Simulation summary

tetragonal WSi (space group P4/nmm, No. 129) | r2SCAN, harmonic | frequency of the lowest-lying optic mode at the Brillouin-zone centre (r²SCAN, imaginary taken as negative) 176 cm^-1 | r2SCAN frequency of the highest-lying Γ phonon before the LO-TO correction 392 cm^-1 | lowest phonon frequency at cell-doubling wave vectors from r2SCAN (negative values denote imaginary modes) 108 cm^-1 | softest unstable phonon frequency calculated with the r2SCAN functional (negative, or 0 if there is none) 0 cm^-1 | maximum phonon frequency (r2SCAN) 412 cm^-1 | r²SCAN mean phonon frequency 249 cm^-1
trigonal rubidium hexafluorogermanate | DFT-r2SCAN | E_form -3.00 eV per atom
tetragonal HfZr4TiSi4 (space group P4/m, No. 83) | DFT-r2SCAN | E_form -0.90 eV per atom
monoclinic Cu2ZnSiSeS3 (space group Cm, No. 8) | DFT-HSE06 | calculated lowest direct bandgap 2.28 eV | calculated Eg^SOC 2.27 eV
MgCd3S4 (space group P-4m2), neutral S vacancy | DFT-r2SCAN | vacancy-induced change in total magnetic moment 0.00 μB
rhombohedral Ca2PI (space group R-3m, No. 166) | DFT-r2SCAN | E_form -1.64 eV per atom
hexagonal Pd5AuIn3 (space group P63/mcm, No. 193) | DFT-r2SCAN | crystal density 11.66 g/cm3 | formation energy ΔEcp relative to the most competing phases 32 meV per atom | crystal binding energy relative to isolated atoms 3.96 eV per atom | DOS at EF 0.33 per eV per atom
cubic Lu2MgTe4 (space group Fd-3m, No. 227) | DFT-r2SCAN | net magnetic moment μ 0.00 μB/atom
cubic PmAu5 (space group F-43m, No. 216) | r2SCAN, harmonic | frequency of the lowest-lying optic mode at the Brillouin-zone centre (r²SCAN, imaginary taken as negative) 24 cm^-1 | r2SCAN frequency of the highest-lying Γ phonon before the LO-TO correction 218 cm^-1 | lowest phonon frequency at cell-doubling wave vectors from r2SCAN (negative values denote imaginary modes) 18 cm^-1 | softest unstable phonon frequency calculated with the r2SCAN functional (negative, or 0 if there is none) 0 cm^-1 | maximum phonon frequency (r2SCAN) 218 cm^-1 | r²SCAN mean phonon frequency 82 cm^-1
Li2AgSn (space group F-43m), (110) surface | DFT-r2SCAN | Ead (intact CO2, r2SCAN) -1.58 eV
hexagonal TiNi7 (space group P-6m2, No. 187) | DFT-r2SCAN | elongation of the crystal's equilibrium form 1 | flatness of the Wulff construction 1.01 | Wulff area fraction of the main facet family 35 % | weighted surface energy of the Wulff shape 2.29 J m⁻² | formation energy E_f of 5 nm NPs 0.052 eV per atom | particle sphericity from the Wulff construction 0.95
orthorhombic Ba2La2Se5 (space group Cmcm, No. 63) | r2SCAN+rVV10 | volume 33.5 Å3/atom
LaSbTe (space group P4/nmm), (001) surface | DFT-r2SCAN | surface energy γ 0.32 J m⁻²
triclinic magnesium pyroborate | DFT-HSE06 | calculated lowest direct bandgap 7.26 eV
rhombohedral Ba4PtTi3O12 (space group R-3m, No. 166) | G₀W₀@r2SCAN, before the exciton | one-shot GW bandgap before subtracting the exciton binding energy 3.39 eV
orthorhombic Hf4TiN6 (space group Cmcm, No. 63) | DFT-r2SCAN | shear elastic modulus 128 GPa | elastic modulus (E) 325 GPa